Calculations on the etch step (*O)3Si(OH) + HBr(g) → (*O)3SiBr + H2O(g) (HBr replacing OH) on a-SiO2 surface, OH coverage 4.1 nm⁻² (initial Si site coordination: 4 O at 1.59/1.61/1.64/1.65 Å, A_cell = 1.45 nm²) with rev-vdW-DF2//r2SCAN+rVV10 (remark: r2SCAN+rVV10 missed its lab check on barriers; a lower path may exist; one patch of a glass that a learned potential made; one site of one small amorphous model; the surface is metastable, as it has a lower form) yield an intrinsic activation energy (relative to the adsorbed reactant) of 1.38 eV, a transition-state energy relative to the separated reactants of 0.94 eV, a transition-state energy relative to the adsorbed products of 0.53 eV and a largest cumulative energy rise from any state to a later one on the reaction and desorption pathway of 1.38 eV.